1. Sn5Si4C (space group Imm2): DFT (PBEsol) mean density of states in a window of roughly ±0.2 eV centred on EF 0.303 states/eV per atom